Calculated properties

Within HSE06, D019 SnV3 is found to have a computed band gap of 0.00 eV. Experiment gives SnV3 (A15, Pm-3n) a band gap of 0 eV (a metal, no gap).

monoclinic Sn6H18F2N2Pd (C2/m, no. 12) was studied in r²SCANh, where its computed band gap equals 3.50 eV.

Within HSE06+D3, monoclinic SnTeS4 (P2/m, no. 10) is found to have a volume of 24.2 Å³/atom.

trigonal WTa2Hf3N6 (P3m1, no. 156) was studied in SevenNet-l3i5 (machine-learned potential), where its lowest optical phonon at the zone centre (negative if imaginary) equals 51.25 cm⁻¹.

tetragonal MoNb2Si2 (P4/mbm, no. 127) was studied in PET-OMat-S (machine-learned potential) (remark: without LO-TO splitting), where its top optical phonon equals 462 cm-1.

Within HSE06, monoclinic InK4BrCl4 (Cm, no. 8) (-2.4% isotropic strain within the (001) plane) is found to have a computed band gap of 3.98 eV.

tetragonal CuPdTi4 (I422, no. 97) was studied in r2SCAN, where its density equals 6.244 g/cm³, its mean distance to the nearest neighbour equals 2.605 Å, its lattice constant a equals 6.218 Å, its lattice constant c equals 4.972 Å and its shortest distance from Pd to another atom equals 2.486 Å.

rhombohedral AgCo2Ge4 (R-3m, no. 166) was studied in PBEsol, where its lowest optical phonon at the zone centre (negative if imaginary) equals 77.57 cm⁻¹.

C2H8CoN2O4Te2 (P21/c) (at 8 GPa) was studied in r2SCAN, where its mean electron mass equals 0.86 m_e.

Within PBEsol, AlTaNi2 (P4/mmm) is found to have an elastic constant C33 of 281.7 GPa, an elastic constant C44 of 133.6 GPa, a Poisson's ratio (Hill average) of 0.317, a longitudinal speed of sound in a polycrystal of 5.421 km/s, a transverse speed of sound in a polycrystal of 2.806 km/s and an elastic Debye temperature of 400.3 K. Measurements on AlTaNi2 (Heusler, Fm-3m) find a Debye temperature of 299 K.

orthorhombic Au2SiS2Se (Imm2, no. 44) was studied in TASK, where its density of states within about 0.2 eV of the Fermi level equals 0.075 states/eV per atom.

monoclinic AlGa6N2As5 (Cm, no. 8) (-3.6% uniaxial deformation along [010]) was studied in HSE06, where its longest distance from Ga to its first shell of neighbours equals 2.442 Å and its mean transverse strain equals 0.845 %.